Sn5S2Te3 in Cm / PET-OMat-S (machine-learned potential) / volume: 29.9 Å³ per atom
Ca2AuAg in P4/mmm / rev-vdW-DF2 / calculated bandgap: 0.00 eV
Ru, uniaxially strained by +3% along [0001], zero transverse strain / HSE06 hybrid DFT / lowest q = 0 optical phonon frequency ν_opt (minus sign if imaginary): 190.2 cm^-1
Ta3W2 in R-3m / DFT (PBEsol) / volume: 16.8 Å³ per atom
Cs2AlF5 in P4/mmm / PET-MAD-S 1.6 (machine-learned potential) / formation enthalpy: -3.53 eV per atom
ZrSiO4 in F-43m / r2SCANh / calculated bandgap: 6.23 eV; vs experiment: ZrSiO4 (amorphous): band gap 6.0 eV
Zr4AgGa in I422 / SG4 / N(E) within ~0.4 eV of E_F: 1.120 states/eV per atom
ReFeCo in P3m1 / r2SCAN meta-GGA (remark: doubtful) / volume: 12.8 Å³ per atom
Nb2Pt3 in Immm / mBEEF / formation enthalpy: -0.78 eV per atom
full-Heusler TaFe2Al in Fm-3m, +2.4% biaxial strain in the (110) plane, other dimensions held / DFT (PBEsol) (remark: doubtful: the gap is so narrow that the bands may be crossed or inverted) / calculated bandgap: 0.12 eV
BaCaH2N2 in I41md / PBEsol+D3 / formation enthalpy: -0.97 eV per atom
Ba2ZrPbO6 in I4/m / r2SCAN-L / calculated minimum vertical band gap: 2.364 eV
TiTa2Ge2Si4 in C222 / MACE-MPA-0 (machine-learned potential) / volume: 14.9 Å³ per atom
Hf3TaN4 in Pmm2, uniaxially strained by +2.25% along [100], zero transverse strain / DFT (PBEsol) / λ_ep: 0.438 / electronic mean free path at T = 300 K: 6.648 nm
La2AgSi in Fm-3m / DFT (PBEsol) / formation enthalpy: -0.43 eV per atom
CdZnIn4O8 in R3m / r2SCAN+rVV10 (remark: doubtful) / hole effective mass (harmonic mean over directions): 1.476 m₀